{"formula": "Na2WO4", "sg": "Fd-3m, cubic", "case": "-4.5% strain applied along the [111] axis", "xc": "PBE", "calculated smallest direct gap [eV]": 5.101}
{"formula": "Sc3InN4", "sg": "C2/m, monoclinic", "xc": "PBEsol", "calculated smallest direct gap [eV]": 1.398}
{"formula": "cubic perovskite LaAlO3", "case": "ε_biax = +3% in the (110) plane", "xc": "HSE06@PBE", "calculated smallest direct gap [eV]": 4.952, "lab value": "unstrained LaAlO3 (perovskite, R-3c): band gap 5.6 eV"}
{"formula": "SnGeSi2O8", "sg": "Pm, monoclinic", "xc": "r2SCAN+D3(BJ)-ATM", "calculated smallest direct gap [eV]": 3.272}
{"formula": "GeSi2", "sg": "I-4m2, tetragonal", "xc": "HSE06@PBE", "calculated smallest direct gap [eV]": 1.170}
{"formula": "Pb2SnTiO6", "sg": "R3m, rhombohedral", "xc": "PBEsol", "calculated smallest direct gap [eV]": 2.535}
{"formula": "TiSi3C4", "sg": "P3m1, trigonal", "xc": "PBE", "calculated smallest direct gap [eV]": 1.376}
{"formula": "Ge2STe", "sg": "Cm", "xc": "HSE06@PBE", "calculated smallest direct gap [eV]": 0.802}
{"formula": "Cu4In3AlO8", "sg": "P2/m, monoclinic", "case": "+1% strain applied along the [001] axis", "xc": "revTPSS", "calculated smallest direct gap [eV]": 0.538}
{"formula": "In2PBr", "sg": "Pmn21, orthorhombic", "xc": "PBE+D3(BJ)", "calculated smallest direct gap [eV]": 0.929}
{"formula": "As", "case": "two-dimensional structure, uniaxial ΔL/L_0 = +3% along the in-plane direction orthogonal to a shortest lattice vector", "xc": "HSE06", "calculated smallest direct gap [eV]": 1.047}
{"formula": "alpha-Bi2O3", "sg": "P21/c", "xc": "r2SCAN", "calculated smallest direct gap [eV]": 2.915, "lab value": "Bi2O3 (β, tetragonal, P-421c): band gap 2.58 eV"}
{"formula": "Li4GeCO6", "sg": "C2", "case": "at 8 GPa", "xc": "HSE06@PBE", "calculated smallest direct gap [eV]": 6.738}
{"formula": "WS3", "sg": "P4/ncc, tetragonal", "case": "external pressure of 3 GPa", "xc": "PBEsol", "calculated smallest direct gap [eV]": 0.906}
{"formula": "In3AlN4", "sg": "R3m, rhombohedral", "xc": "HSE06", "calculated smallest direct gap [eV]": 1.027}
{"formula": "Mg2Cd2SSeTe2", "sg": "Pmm2, orthorhombic", "case": "ε_biax = -0.5% in the (001) plane", "xc": "r2SCAN", "calculated smallest direct gap [eV]": 1.599}
{"formula": "beta-PtO2", "case": "ε_biax = +1.2% in the (001) plane", "xc": "HSE06@PBE", "calculated smallest direct gap [eV]": 1.818}
{"formula": "YSc2InN4", "sg": "I-4m2", "xc": "LDA", "calculated smallest direct gap [eV]": 0.631}
{"formula": "SrPbHf2O6", "sg": "Fm-3m, cubic", "xc": "PBEsol", "calculated smallest direct gap [eV]": 3.184}
{"formula": "In3AlSb4", "sg": "Pmm2", "xc": "PBE0@PBE", "calculated smallest direct gap [eV]": 1.318}
{"formula": "wurtzite MgO", "case": "keeping the ZnO lattice", "xc": "PBEsol", "calculated smallest direct gap [eV]": 3.575, "lab value": "unstrained MgO (Fm-3m): band gap 7.7 eV (approximate)"}
{"formula": "Zn4S3Se", "sg": "Pm, monoclinic", "xc": "PBEsol", "calculated smallest direct gap [eV]": 1.753}
{"formula": "BaBeS4", "sg": "P21/c, monoclinic", "xc": "HSE06@PBE", "calculated smallest direct gap [eV]": 1.794}
{"formula": "RbPbI2Br", "sg": "P4/mmm, tetragonal", "xc": "r2SCAN", "calculated smallest direct gap [eV]": 1.571}